Calculated properties

At the LDA+U level, a 2D sheet of chromium sulfide bromide [Pmmn, No. 59] (layer number N = 1) shows a max. atomic spin moment m_s of 2.857 μB.
At the PBE level, neutral Y_Sc (site 2 of 3) in YSc₂N₃ [P-3m1, No. 164] (36-atom host supercell) shows an average outward relaxation of the first-neighbor shell around the defect of 0.068 Å and a largest displacement magnitude among host-lattice atoms of 0.068 Å.
According to PBE, the δ′-niobium nitride(10-10) surface (film thickness 5.1 Å) has a work function φ of 3.53 eV. As measured, NbN (phase not stated) has a work function of 3.92 eV.
At the HSE06@PBE level, a 2D sheet of Ge₂Bi₃SbTe₈ [Pm, No. 6] (2-layer slab) shows a calculated band gap of 0.87 eV.
At the TPSS level, Pd substituting for Rh in RhCoAl2 [P4/mmm] (25% Pd) shows a density of electronic states g(E) within roughly 0.4 eV on either side of the Fermi level of 0.341 states/eV per atom, a spin polarization near the Fermi level of 32.98 %, a net spin magnetic moment per cell of 1.875 μB and a max. atomic spin moment m_s of 0.548 μB.
At the r²SCAN level, neutral Znᵢ in Mg₂CdZn₂O₅ [R3m, No. 160] (pure-element reservoirs, 30-atom supercell) (remark: doubtful: it includes the strain energy of another functional's geometry) shows a defect formation enthalpy ΔH_f of 2.24 eV.
According to PBE+U, the InCu₃O₂(100) surface [P2, No. 3] (film thickness 4.6 Å) has an electron affinity of 3.40 eV.
According to LDA, the (100) surface of low cristobalite (silica) (film thickness 10.2 Å) has an electron affinity of 5.33 eV. In experiments on SiO2 (phase not stated), the electron affinity is 0.9 eV.
At the HSE06@PBE level, the (11-20) surface of anti-CdCl2-type Cs2O [R-3m] (6.2 Å film) shows a VBM depth below vacuum of 3.40 eV.
At the GLLB-SC level, MgZnSe₂ [R3m, No. 160] shows an electron effective mass of 0.16 mₑ.
According to PBEsol, Fe₂Ni [C2/m, No. 12] has a volume of 10.9 A^3/atom.
According to r²SCAN+rVV10, the (10-10) surface of hcp Ni [P63/mmc] (8.5 Å film) has a work function φ of 4.86 eV. Measurements on Ni (Fm-3m) find a work function of 5.35 eV.
According to PET-MAD-S 1.6 (machine-learned potential), CsRb3Au4 [Im-3m] has a B_0 of 14 GPa.
At the SCAN level, Bi substituting for S in Li2S [Immm] (under +3.6% of biaxial strain in the (110) plane, 1 in 8) shows a net spin magnetic moment per cell of 1 μB and a max. atomic spin moment m_s of 0.527 μB.
According to PBE, a neutral Pb vacancy in Pb3SiGe2C6 [P31m] (36-atom cell, from the pure elements) has a defect formation enthalpy ΔH_f of 3.56 eV.
At the optB88-vdW level, the (100) surface of TaW5 [P2/m] (8.2 Å film) shows a calculated band gap of 0.00 eV.
At the PBE+D3(BJ) level, Ga₂TeSe [P3m1, No. 156] shows an isotropic shear modulus μ (Hill approximation) of 18.17 GPa, a VRH-averaged elastic modulus E of 45.21 GPa, an elastic stiffness c11 of 79.16 GPa, an elastic stiffness c12 of 21.01 GPa and an elastic stiffness c13 of 13.16 GPa.
At the PBE level, the TiMoSi₄(110) surface [F222, No. 22] (film thickness 6.1 Å) shows a work function φ of 4.26 eV.
At the PBEsol level, Cl_O (next to 1 Mg and 3 Zn) in Mg₂CdZnO₄ [P3m1, No. 156] (dopant: Cl, 6.25%) shows a lattice parameter along the a axis of 3.356 Å, a unit cell dimension c of 11.03 Å, an average nearest-neighbor distance at the 4-coordinate dopant site of 2.382 Å and a ΔV_atom/V_atom of 4.263 %.
According to MACE-MPA-0+D3(BJ) (machine-learned potential), Li₂TaNbO₆ [C2, No. 5] has a ΔE_f of -2.72 eV atom⁻¹.
At the PBE level, the PtPdTe₄(001) surface [P2₁/c, No. 14] (film thickness 6.6 Å) shows a VBM depth below vacuum of 4.34 eV.
At the PBEsol level, the (100) surface of KAgTe [P4/nmm] (7.1 Å film) shows an electron affinity of 2.60 eV.
According to PBEsol, InAl₂BSb₄ [R3m, No. 160] (remark: doubtful) has a density of electronic states g(E) within roughly 0.4 eV on either side of the Fermi level of 0.089 states/eV per atom.
At the PBEsol level, neutral Ga_In (site 2 of 4) in In₄GaAlP₆ [P1, No. 1] (36-atom host supercell) shows a calculated widest DOS gap near the Fermi level E_F of 0.972 eV and a calculated energy of the lowest unoccupied state relative to the highest occupied state of 0.972 eV.
At the LDA level, the FeCo₂(0001) surface [P-3m1, No. 164] (film thickness 6.2 Å) shows a work function φ of 5.26 eV.
According to PET-OMat-S (machine-learned potential), the fluorite-type cobalt disilicide(111) surface [Fm-3m, No. 225] (film thickness 9.3 Å) has a surface energy σ of 1.28 J/m^2.
At the PBE level, the In₂AsSb(11-20) surface [R-3m, No. 166] (film thickness 8.3 Å) shows a density of electronic states g(E) within roughly 0.2 eV on either side of the Fermi level of 0.567 states/eV per atom.
At the PBEsol level, Nb [Im-3m] shows a density of electronic states g(E) within roughly 0.2 eV on either side of the Fermi level of 1.467 states/eV per atom and a mean Fermi speed of 5.771 10⁵ m/s.
At the PBE level, Mg₂SnSiO₆ [R3, No. 146] shows a mixing enthalpy with respect to R-3 MgSiO₃ and R-3 MgSnO₃ of 34.91 meV atom⁻¹.
According to PBE+D3(BJ), the (010) surface of Mg3ZnO4 [C2/m] (7.6 Å film) has a VBM depth below vacuum of 4.59 eV.
According to PBEsol, the (110) surface of Co2Cu2Al [Imm2] (4.1 Å film) has a surface energy σ of 1.79 J/m^2.
At the PBE+D3(BJ) level, a 2D sheet of antimony telluride [R-3m, No. 166] (3-layer slab) shows a mean distance to the closest neighbouring atom of 3.031 Å, a geometric thickness (center to center of the outermost atoms) of 27.27 Å and a mean interlayer distance of 9.956 Å.